DFT results

HfTeHBr (space group R3m) by rev-vdW-DF2 => heat of formation -1.0 eV atom⁻¹
BaSr2NiSi2O8 (space group P-3m1) by MACE-MPA-0 (machine-learned potential) => bulk modulus B 104 GPa
MoNb2CN2 (space group I4/mmm) by DFT (PBEsol) => elastic modulus C33 586.3 GPa, elastic modulus C44 102.6 GPa, direction-averaged ω_p 8.164 eV, unscreened plasma energy in the basal plane 8.751 eV, Drude ħω_p (c-axis component) 6.841 eV, direction-averaged ρλ 5.649 10⁻¹⁶ Ω m²
BaSnTeO6 (space group P-6c2), same cell size and shape as BaGeTeO6 by hybrid DFT (HSE06) => calculated minimum direct energy gap 5.440 eV